Compound; Case; Functional; Remark; Result
the reaction CH3CH2CH2CH* → CH3CH2CH2C* + H* on Mo(110); -; harmonic transition-state theory on r²SCAN+rVV10//rev-vdW-DF2; the same calculation in rev-vdW-DF2 missed its lab check on barriers; "decadic logarithm of the forward rate coefficient in s⁻¹ at 200 °C 11.3; decadic logarithm of the forward rate coefficient in s⁻¹ at 300 °C 11.7; decadic logarithm of the forward rate coefficient in s⁻¹ at 400 °C 12.1; log10 of the reverse rate constant in s⁻¹ at 300 °C, per site at unit coverages 4.2"
clean W(110); "(cyclopentadienyl)tris(dimethylamido)hafnium adsorbed on a full inhibitor layer of bis(dimethylamino)dimethylsilane (bound by SiMe2(NMe2)2 → SiC4H12N* + C2H6N*; 1.3 per nm²), 1.48 nm² supercell"; rev-vdW-DF2//r²SCAN+rVV10; not checked against measurements; molecular adsorption energy (negative if bound) -0.62 eV
substitutional Sb impurity at a lattice site 2.3 Å beneath the (111) surface of Pt; -; BEEF-vdW on rescaled rev-vdW-DF2 geometries; the same calculation in rev-vdW-DF2 missed its lab check on pure metals; "substitution energy of Sb for Pt (Sb referenced to gas-phase SbH₃ minus 3/2 H₂, Pt to solid Pt) -2.40 eV; solute segregation energy (zero at the corresponding site 4.6 Å deep, negative where this site is more stable) -0.28 eV"
bare Ru(0001); "surface Ru atom (bonded to 9 Ru, and to C of the adsorbate; level with the adsorbate-free surface's top heavy atom; one of 3 alike) beside the adsorbed product of the step Ru(dmbd)(CO)3 → C9H9O3Ru* + H* (Ru(dmbd)(CO)3 dissociates at a C-H bond of one of the diene's methyls; dmbd = 2,3-dimethylbutadiene), coverage 0.99 per nm²"; RPBE ΔSCF on r²SCAN+rVV10 geometries; "its lab check passed, but had no case like this; the product may have lower forms"; "BE(Ru 3d5/2) relative to the Fermi edge with single-line experimental calibration 279.73 eV; ΔBE(Ru 3d5/2) vs. the substrate peak -0.26 eV"